When B1 ScAs is calculated with r2SCAN meta-GGA, the average DOS within approximately ±0.4 eV of the Fermi level is 0.110 states/eV per atom.

When the (001) surface of MnP-type VAs in Pnma (9.4 Å film) is calculated with DFT (PBE), the average DOS within approximately ±0.2 eV of the Fermi level is 0.939 states/eV per atom.

We ran DFT (PBEsol) on the point defect Au_Zn in magnesium zinc sulfide Mg2ZnS3 in Immm (1/5 substitution) (remark: doubtful: it includes the strain energy of another functional's geometry) and found that its ΔE_sub is 2.0 eV.

When the (010) face of H-LaBO3 in P2_1/m (7.7 Å slab) is calculated with r2SCAN meta-GGA, the EA is 2.3 eV.

We ran DFT (PBE) on the (100) face of PbFCl-type SrFCl (8.3 Å slab) and found that its valence band maximum below the vacuum level is 6.6 eV.

We ran DFT (PBEsol) on the iron cobalt phosphide FeCoP in Pnma and found that its magnetization M is 0.7 μB per atom.

We ran LAK on the (11-20) face of magnesium tin nitride MgSnN2 in P3m1 (6.8 Å slab) and found that its valence band maximum below the vacuum level is 5.4 eV.

We ran PBE+D3(BJ) on a two-dimensional crystal of Ga2TeSe in R3m (4L) and found that its mean nearest-neighbour distance is 2.517 Å, its thickness between the outermost atoms is 29.23 Å and its average spacing between neighboring layers is 8.108 Å.